crystal	space group	system	functional	remark	result
2H-vanadium diselenide	-	-	DFT-HSE06	-	calculated minimum direct band gap 0.89 eV
La9Ni38	R-3m	-	DFT-r2SCAN	the magnetic order is undecided	largest local moment 0.49 Bohr magnetons; saturation magnetization 0.19 T; Fermi-level spin polarization magnitude 50 %; energy of the lowest non-ferromagnetic order relative to the ferromagnetic state 0.0 meV per magnetic atom
Ba3Cu2InO5ScTe2 (001)	I4mm	-	DFT-r2SCAN	may be polar	surface energy per unit area 0.7 J m-2
Au2Ir4KSc5	P4/mmm	-	DFT-r2SCAN	-	formation energy from the elements -0.9 eV per atom
In2Te5	Cc	(001) surface	HSE06, as a correction to r2SCAN+rVV10	-	ionisation potential at the HSE06 level 5.16 eV; HSE06 electron affinity of the most stable surface 3.74 eV
BeCs2SiTe4	C2	-	r2SCAN+rVV10	-	V/N 38 A^3/atom
Ca2O5Sc2 (01-12)	R-3m	-	r2SCAN+rVV10	-	surface energy per unit area 1.9 J m-2
beryllium telluride (BeTe)	F-43m	-	G0W0@r2SCAN (with r2SCAN's spin-orbit coupling added)	-	calculated Eg^dir (G0W0+SOC) 4.74 eV; calculated energy of the minimum direct gap above Eg in G₀W₀ with SO coupling 1.80 eV
Al4C5Ti2	R-3m	-	DFT-r2SCAN	-	total magnetic moment per atom 0.0 μ_B/atom
scheelite-type potassium pertechnetate	I4_1/a	-	DFT-HSE06	-	calculated minimum direct band gap 4.72 eV
C8Ta7Yb2	P-3m1	-	DFT-r2SCAN	-	formation energy from the elements -0.6 eV per atom
Zn3BeAlAsS4	P1	-	DFT-r2SCAN	-	shear modulus 41 GPa; Young's modulus 104 GPa
lead(IV) sulfide (PbS2)	Pa-3	-	a learned potential, on slabs that it relaxed and DFT didn't	-	area-weighted surface energy of the Wulff shape (MLIP-relaxed slabs, no DFT relaxation) 0.30 J m-2; relative area of the predominant {hkl} family on the equilibrium crystal shape (ECS), from MLIP-optimized slabs without DFT reoptimization 77 %; flatness of the equilibrium crystal shape from slabs relaxed with a machine-learning potential rather than DFT 1; equilibrium crystal shape (ECS) elongation from MLFF-relaxed slabs without DFT relaxation 1; equilibrium morphology sphericity (slabs optimised by ML potential, not by DFT) 0.86
KSi3As3	Pbam	-	DFT-HSE06	-	calculated minimum direct band gap 2.07 eV
Ag18TcOI4F16	P2/m	-	DFT-HSE06	-	calculated electronic band gap 1.3 eV
Li6MgTe4	P4_2/nmc	-	r2SCAN+rVV10, without spin-orbit coupling, averaged at 300 K, over all directions	-	average effective mass of holes 0.98 m_e
Os2ReW	Cmcm	-	DFT-r2SCAN	-	bulk modulus 387 GPa
Bi4MgS7	Cm	neutral bismuth vacancy (V_Bi), at the Bi-rich extreme	r2SCAN+rVV10	-	ΔEf 2.8 eV
Bi3Mg4Na4Ru	P-1	-	DFT-r2SCAN	-	V/N 27 A^3/atom
LaTh (100)	P4/mmm	-	DFT-r2SCAN	-	work function φ 3.1 eV
O17Si9	P3_1	-	r2SCAN, without spin-orbit coupling, over all directions	-	conduction-band effective mass 2.81 m_e
BaCuNd2O5	P4/mbm	-	DFT-HSE06	4f levels left out	calculated minimum direct band gap 3.85 eV
Hf2TaW3 (10-12)	P-3m1	-	DFT-r2SCAN	-	work function φ 3.7 eV
Ge4Lu7O20Tl	Pc	-	DFT-r2SCAN	-	total magnetic moment per atom 0.0 μ_B/atom
Ca5O24Tc6	C2	-	DFT-HSE06	the magnetic order is undecided	total magnetic moment per atom 0.1 μ_B/atom
Cd15Zn16HfSiTe31	Cm	(010) surface	DFT-r2SCAN	-	surface energy per unit area 0.3 J m-2
Ni3GeTe2	P63/mmc	-	r2SCAN+rVV10	-	formation energy from the elements -0.3 eV per atom
CuO2Pb	Imma	-	DFT-HSE06	-	V/N 14 A^3/atom
Ba2Bi2O5	P3_121	-	r2SCAN+U	-	total magnetic moment per atom 0.0 μ_B/atom
CaPt2Sn3	Pn-3m	-	DFT-PBEsol	-	bulk modulus 96 GPa
Al7C3N3	P6_3mc	-	DFT-r2SCAN	-	calculated electronic band gap 0.8 eV
YScBr3	C2/m	-	HSE06+D3	-	calculated minimum direct band gap 1.26 eV; calculated band gap including spin-orbit coupling 1.08 eV; density ρ 4.59 g cm⁻³; decomposition energy ΔEd (compound minus competing phases) 16 meV/atom